DFT results

gaseous AlCl(OSiH3), name: chloro(siloxo)aluminium | ωB97M-V//ωB97X-D3(BJ) | proportion of Al 3s character in the vertically ionised molecular orbital 50 % | proportion of Al 3p character in the vertically ionised molecular orbital 21 % | proportion of Cl 3p character in the vertically ionised molecular orbital 14 % | proportion of O 2p character in the vertically ionised molecular orbital 5 % | contribution from outside the free atoms' occupied shells to the orbital emptied by vertical ionisation 7 % | RMS radius of the vertically ionized orbital 1.8 angstrom
the gas-phase dissociation Ge(OH)(OtBu)⁺ → Ge(OtBu) + OH⁺ | ωB97M-V//ωB97X-D3(BJ) (remark: not checked against measurements) | dissociation energy at 0 K 8.46 eV
Hf9Ni11 (I4/m), r2SCAN structure | LAK | ρ₀λ product along a (constant mean free path approximation) 23.2 ×10⁻¹⁶ Ω m² | ρλ along the c axis at constant λ 21.8 ×10⁻¹⁶ Ω m² | constant-mean-free-path ρλ (harmonic mean over the three principal axes) 22.7 ×10⁻¹⁶ Ω m²
amorphous indium scandium oxide with In:Sc = 5:1 | HSE (remark: a learned potential made the glass; not checked against measurements) | In contribution to the valence band maximum 5 % | Sc contribution to the valence band maximum 1 % | O contribution to the valence band maximum 94 %
Si-terminated C49-TiSi2(021) slab (cell edges a < c < b) with adsorbed SiF2I | rev-vdW-DF2 (remark: this method missed its lab check; a pose with a barely broken bond is lower; some starts fell apart, so it may be short-lived) | ΔE_f [HF(g)/SiH4(g)/HI(g)/H2(g) reference] -3.96 eV
clean molybdenum (110) surface, bis(ethylbenzene)molybdenum adsorbed on a full inhibitor layer of (dimethylamino)trimethylsilane (bound by SiMe3(NMe2) → SiC5H14N* + ½ H2; 2.0 per nm²), 1.54 nm² surface unit cell | rev-vdW-DF2//r²SCAN+rVV10 (remark: not checked against measurements; a structure isn't fully relaxed) | E_ads of the molecule (negative = bound) -0.64 eV
Σ29 (730)[001] symmetric tilt grain boundary in bcc Ta | GGA-PBEsol (remark: the same calculation in r2SCAN missed its lab check) | specific grain boundary energy 1.648 J m⁻²
intermediate of the gas-phase silylation Rh(EtCp)(chd) + SiH4 → Rh(SiH3)(chd) + EtCpH, singlet, whose only reacting bonds are the old Rh-C and the new Rh-Si; EtCpH: 1-ethylcyclopentadiene, chd: 1,3-cyclohexadiene | ωB97X-D3(BJ) | length of the Rh–C bond that is cleaved in the reaction 2.18 angstrom | Mayer bond order for the rhodium–carbon bond that undergoes cleavage in the reaction 1.83 | length of the H–Si bond that is cleaved in the reaction 2.15 angstrom | Mayer bond order for the hydrogen–silicon bond that undergoes cleavage in the reaction 0.20 | r(Rh–Si) for the bond made in the reaction 2.29 angstrom | bond order (Mayer) of the Rh–Si bond formed on going from reactants to products 0.84
oxygen-deficient Ga-doped rutile TiO2 (2 Ti-site Ga and 1 O vacancy in 12 f.u.), stress-free Pmm2 phase, lowest-energy configuration sampled | GGA-PBEsol (remark: not checked against measurements; its symmetry isn't settled) | ω_min of the optical phonons at Γ (35-atom cell, nonanalytic term excluded) 13 1/cm | max. optical phonon freq. at Γ (35-atom cell, no NAC) 810 1/cm
ligand substitution reaction [Co(NH3)4(H2O)2]³⁺ + NH3 → [Co(NH3)5(H2O)]³⁺ + H2O in water | ωB97M-V/SMD//B3LYP-D4 with 12 explicit outer waters plus a DLPNO-CCSD(T) correction found without them (remark: the same calculation in ωB97M-V/SMD missed its lab check; the method's mean absolute error on like measurements is 2.3 log units) | log10 of the association constant at 25 °C 6.1
CHCHC(O)CHCCHC* dissociation to CCHC(O)CHCCHC* + H* at the (0001) surface of ruthenium | optB88-vdW//rev-vdW-DF2 (remark: not checked against measurements) | ΔE of reaction with adsorbates at infinite separation -0.32 eV
adatom of S on the S face on free-standing monolayer WSSe (Janus 2H) | HSE (remark: not checked against measurements) | q = 0 formation energy w.r.t. α-S 1.30 eV
α-cristobalite SiO2(101) surface with 4.9 single silanol groups per nm², C atom (in a molecule with no bond to the surface; bonded to 3 H and N; one of 4 alike) of intact adsorbed SiMe2(NMe2)2, adsorbed at a surface density of 0.61 × 10¹⁴ per cm² | PBEsol ΔSCF on r²SCAN+rVV10 geometries (remark: not checked against measurements) | C 1s core-level shift with respect to C bound to 3 H and N in gaseous bis(dimethylamino)dimethylsilane 0.01 eV
amorphous mixed oxide of indium, gallium and zinc in the atomic proportions 4:1:1, In atom (bonded to 6 O; to 7 O without the defect; 3.23 Å from the defect) at interstitial H (charge -1; as a hydroxyl; nearest metals In at 2.3 Å, Zn at 2.4 Å, In at 2.5 Å, Zn at 2.5 Å and In at 2.7 Å) | r²SCAN (remark: not checked against measurements; a learned potential made the glass; it may ionize in a larger cell; metals trap two of the electrons, and in HSE06 such forms are almost never as stable as charge +1; without the cell's charged background, about 0.2 eV higher per unit of positive charge; with the core hole its sign may differ) | In 1s binding energy shift in the initial-state approximation, relative to the In mean in the pristine film 0.03 eV | In 1s binding energy shift in the initial-state approximation, relative to the same atom without the defect -0.09 eV
Ir(111) bearing 3.9 terrace F per nm², etch step *IrF5 + *F → IrF6(g) (the Ir is an adatom, and takes F from the terrace), surface unit cell of 1.02 nm² | rev-vdW-DF2//r²SCAN+rVV10 (remark: not checked against measurements) | reaction energy to the most stable adsorbed product state found 0.34 eV
short-circuited Pt(001)/BaTiO3(001)/Pt(001) capacitor with a tetragonal P4mm film, 17 cation planes thick, ending in BaO, at -1% biaxial strain, fcc Pt strained to fit the film, abrupt single-domain model, planes counted from the interface that the polarization points away from | r²SCAN+rVV10 (remark: not checked against measurements) | cation–anion polar displacement along the film normal in cation plane 7 0.18 angstrom | cation–anion polar displacement along the film normal in cation plane 8 0.18 angstrom | cation–anion polar displacement along the film normal in cation plane 9 0.18 angstrom | cation–anion polar displacement along the film normal in cation plane 10 0.18 angstrom | cation–anion polar displacement along the film normal in cation plane 11 0.18 angstrom | cation–anion polar displacement along the film normal in cation plane 12 0.18 angstrom
gas-phase dissociative electron attachment e⁻ + Se(OH)(OMe) → Se(OMe)⁻ + OH | B2GP-PLYP-D3(BJ)//ωB97X-D3(BJ) (remark: not checked against measurements) | 0 K thermochemical threshold energy 1.03 eV
Si2ON2 (Cmc2_1), Na_i, using elemental reference phases for the atomic chemical potentials | HSE (remark: a lower state may be missing; not checked against measurements) | formation energy (E_F = E_g/2) -0.39 eV | defect charge state q (E_F at midgap) 1 e | defect formation energy of the +1 charge state for E_F at the valence band edge -3.69 eV
Ni(CH2CHCH2)2 adsorbed on Ni-terminated δ-Ni2Si(100) (axes b < a < c) | optB88-vdW//rev-vdW-DF2 (remark: the same calculation in rev-vdW-DF2 missed its lab check on binding energies) | adsorption Gibbs free energy ΔG_ads(T, p) at T = 200 °C and p = 10 Pa, harmonic approximation -1.35 eV | adsorption Gibbs free energy ΔG_ads(T, p) at T = 300 °C and p = 10 Pa, harmonic approximation -1.06 eV | adsorption Gibbs free energy ΔG_ads(T, p) at T = 400 °C and p = 10 Pa, harmonic approximation -0.78 eV
gaseous Si(NMe2)2(OMe)⁺, singlet, cation of: bis(dimethylamido)(methoxo)silicon | ωB97X-D3(BJ) | ZPVE 5.789 eV
amorphous Si3N4 surface with 4.3 NH2 nm⁻² and 4.3 NH nm⁻², reaction C2F3O2* + H2 → CF3COOH + H* at a full inhibitor layer of CF3COOH (bound by CF3COOH + NH2* → C2O2F3* + NH3; 3.4 per nm²), cell footprint 1.16 nm², gas pressure set to 10 Pa | transition-state theory on optB88-vdW//r²SCAN+rVV10 (remark: r2SCAN+rVV10 missed its lab check on layers' densities and losses; its edge-sharing tetrahedra may be unusually reactive; one patch of a glass that a learned potential made; the slab has a lower form) | Arrhenius activation energy at 250 °C, relative to the adsorbed state 1.99 eV | log10 of the rate constant from the adsorbed state in s⁻¹ at 250 °C -9.2 | decadic logarithm of the reverse reaction rate constant, k in s⁻¹, at 250 °C -2.7 | E_a for desorption of the gaseous product (Arrhenius, 250 °C) 0.87 eV | log10(k_des/s⁻¹) of the gaseous product at 250 °C 8.7 | log10 of the reactive sticking coefficient at 250 °C -21.2
substitutional N on an O site with added F near the amorphous Al2O3/amorphous InGaZnO4 interface, 2.5 Å deep in a-InGaZnO4, measured from interface 1 | HISS (remark: one site in one model; a metastable level in HSE06; includes a wider rearrangement of the stack; an unsure charge correction; the same calculation in HSE06 missed its lab check) | (0/-1) charge transition level above the VBM of amorphous InGaZnO4 2.19 eV | (-1/-2) charge transition level above the VBM of amorphous InGaZnO4 2.09 eV
gas-phase reaction BMe2(iBu) → BMe2 + iBu | a collision-limit estimate on ωB97M-V//PBE0-D3(BJ) (remark: not checked against measurements) | log10 k_∞ (s⁻¹), upper bound, 200 °C -26.9 | log10 k_∞ (s⁻¹), upper bound, 300 °C -18.7 | log10 k_∞ (s⁻¹), upper bound, 400 °C -12.9
the reaction SiCl3I* → SiCl2I* + Cl* on Si-terminated MnP-type RhSi(011) (axes b < a < c) | RPBE//rev-vdW-DF2 (remark: not checked against measurements) | ΔE of reaction with adsorbates at infinite separation -1.16 eV